{"compound": "Si4C", "space_group": "R-3m", "system": "(11-20) facet, 5.2 Å film", "method": "r²SCAN", "mean distance to the closest neighbouring atom [Å]": 2.037, "z_max − z_min of the slab's atomic positions [Å]": 4.569, "minimum atomic pair distance r_min [Å]": 1.798}
{"compound": "ScGe3", "space_group": "Cmcm", "method": "GGA-PBEsol", "volume [Å³/atom]": 18.0}